Computed values

Calculations on a neutral Ti vacancy in ZrTiPd [P4/mmm] (54-atom cell) with MS-PBEl yield an average DOS within approximately ±0.4 eV of the Fermi level of 0.825 states/eV per atom. With r²SCAN, we obtain for Ge1 Pt2 Zn1 [P21/m] an average DOS within approximately ±0.4 eV of the Fermi level of 0.272 states/eV per atom. With r²SCAN, we obtain for a Mo-for-Nb substitution (Mo(Nb)) (site 1 of 2) in N8 Nb3 Ti5 [P-1] (1 in every 6 substituted) an average DOS within approximately ±0.4 eV of the Fermi level of 0.419 states/eV per atom. With HSE06, we obtain for Ga1 Ir2 Y5 [Fmmm] an average DOS within approximately ±0.4 eV of the Fermi level of 0.773 states/eV per atom. Calculations on B substituting for C (next to 2 Hf and 4 Zr) in HfZr6C2N5 [Imm2] (1 in 4) with PBEsol yield an average DOS within approximately ±0.4 eV of the Fermi level of 0.270 states/eV per atom. With optB88-vdW, we obtain for a Ge-for-Si substitution (Ge(Si)) in La2 Rh1 Si3 [P6/mmm] (1 in every 12 substituted) an average DOS within approximately ±0.4 eV of the Fermi level of 0.462 states/eV per atom. With PBEsol, we obtain for As1 B1 Ba2 Pd6 [R-3m] an average DOS within approximately ±0.4 eV of the Fermi level of 0.506 states/eV per atom. Calculations on Ca1 Rh2 Y1 [P4/mmm] with r²SCAN yield an average DOS within approximately ±0.4 eV of the Fermi level of 0.412 states/eV per atom. With HSEsol, we obtain for Hf1 Rh2 Zn1 [Fm-3m] an average DOS within approximately ±0.4 eV of the Fermi level of 0.152 states/eV per atom. With r²SCAN, we obtain for MgRhCo2C [P4/mmm] an average DOS within approximately ±0.4 eV of the Fermi level of 0.530 states/eV per atom, a spin polarization near the Fermi level of -12.88 % and a largest atomic spin magnetic moment of 1.266 μ_B. With r²SCAN+rVV10, we obtain for Ba1 La1 N5 Zr2 [P4/mmm] an average DOS within approximately ±0.4 eV of the Fermi level of 0.567 states/eV per atom. Calculations on a W-for-Mo substitution (W(Mo)) in Cu1 Mo1 Nb2 [P4/mmm] (1 in every 8 substituted) with PBEsol yield an average DOS within approximately ±0.4 eV of the Fermi level of 0.750 states/eV per atom. Calculations on La4 Si3 [I-43d] with rSCAN (remark: doubtful: the average over energy may be far from the value at the Fermi level itself, and can even change the other way) yield an average DOS within approximately ±0.4 eV of the Fermi level of 0.433 states/eV per atom. Calculations on a neutral Pt-on-Si antisite in YPtSi [Pnma] (24-atom cell) with HISS+SOC yield an average DOS within approximately ±0.4 eV of the Fermi level of 0.347 states/eV per atom. With LDA, we obtain for a neutral Cu interstitial (Cu(i)) in Al2 Cu1 Pt2 Ru1 [P-4m2] (24-atom simulation cell) an average DOS within approximately ±0.4 eV of the Fermi level of 0.659 states/eV per atom. With r²SCAN+SOC, we obtain for a Ta-for-Nb substitution (Ta(Nb)) in B6 Nb2 Ti1 V2 [Cmmm] (1 in every 8 substituted) an average DOS within approximately ±0.4 eV of the Fermi level of 0.245 states/eV per atom.